reaction Al(CH3CH(CH2)CH3)* → Al* + CH3CH(CH2)CH3* on Al/Cu-terminated θ-CuAl2(101); harmonic transition-state theory on rev-vdW-DF2 (remark: this method missed its lab check on barriers); log10 of the forward rate constant in s⁻¹ at 200 °C: 4.5; log10 of the forward rate constant in s⁻¹ at 300 °C: 5.9; log10 of the forward rate constant in s⁻¹ at 400 °C: 6.9; log10 of the site-normalized backward rate constant in s⁻¹ at unit coverages, 300 °C: 6.6
reaction IrCl* → Ir* + Cl* on Al/Ir-terminated IrAl(110) precovered with 6.8 Al(CH3) per nm², surface cell area 1.02 nm²; harmonic transition-state theory on optB88-vdW//rev-vdW-DF2 (remark: the same calculation in rev-vdW-DF2 missed its lab check on clean surfaces' barriers; only an estimate, as no saddle converged); log10 of the forward rate constant in s⁻¹ at 200 °C: -7.3; log10 of the forward rate constant in s⁻¹ at 300 °C: -3.8; log10 of the forward rate constant in s⁻¹ at 400 °C: -1.3
reaction Mo(cyclo[CCHCHCHCH])* → Mo* + cyclo[CCHCHCHCH]* on Mo/Si-terminated tetragonal MoSi2(110); harmonic transition-state theory on RPBE//rev-vdW-DF2 (remark: DFT didn't follow the whole path); log10 of the forward rate constant in s⁻¹ at 200 °C: -11.9; log10 of the forward rate constant in s⁻¹ at 300 °C: -7.7; log10 of the forward rate constant in s⁻¹ at 400 °C: -4.7; log10 of the site-normalized backward rate constant in s⁻¹ at unit coverages, 300 °C: 7.3
reaction Al(acac)I2* → Al(acac)I* + I* on Al-terminated NiAl(100), acac: acetylacetonate; harmonic transition-state theory on RPBE//rev-vdW-DF2 (remark: the barrier may be too low, as DFT didn't follow the whole path); log10 of the forward rate constant in s⁻¹ at 200 °C: 6.5; log10 of the forward rate constant in s⁻¹ at 300 °C: 7.4; log10 of the forward rate constant in s⁻¹ at 400 °C: 8.0; log10 of the site-normalized backward rate constant in s⁻¹ at unit coverages, 300 °C: 4.9; log10 of the reaction probability per incident gas molecule at 300 °C: 0.0